First-principles data

We ran PBE+D3(BJ) on Mo3ReS5Se3 (Pm) ((001) in-plane biaxial strain of -1.5%) and found that its a is 5.410 angstrom, its unit cell dimension b is 3.116 angstrom and its calculated density is 6.914 g/cc.

We ran GLLB-SC on BaPbHf2O6 (P4/mmm) and found that its theoretical band gap is 6.21 eV.

When Sr2OI2 (Ibam) ((100) biaxial strain, ε_∥ = +1%, ε_⊥ = 0) is calculated with PBE, the theoretical smallest direct gap is 3.257 eV.

We ran PBE+D3(BJ) on TaMoSSe3 (P3m1) and found that its enthalpy of formation is -0.79 eV/atom.